According to r²SCAN+rVV10, the rhombohedral Bi₃Sb(112̄0) surface (R3m) (remark: perhaps lowered by a distortion) has a surface energy of 0.56 J m-2. According to r²SCAN+rVV10, the hexagonal Ba₃As₂P(112̄0) surface (P6̄2m) has a surface energy of 0.68 J m-2. At the r²SCAN+rVV10 level, the monoclinic LaSeS(112̄) surface (P2₁/c) shows a surface energy of 0.76 J m-2. According to r²SCAN, the hexagonal Sn₆Mn₆Sm(101̄0) surface (P6/mmm) has a surface energy of 0.88 J m-2. At the r²SCAN+rVV10 level, the hexagonal In₄RhNiTm₃(112̄1) surface (P6̄) (no spin) shows a surface energy of 1.44 J m-2. At the r²SCAN level, the G-phase Al₁₆Co₇Ti₆(311) surface shows a surface energy of 2.16 J m-2. According to r²SCAN, the orthorhombic Ir₂Mg₃P₂(170) surface (Cmcm) has a surface energy of 1.16 J m-2. At the r²SCAN level, the trigonal Hf₆CN₂(21̄1̄1) surface (P3̄1m) shows a surface energy of 1.80 J m-2.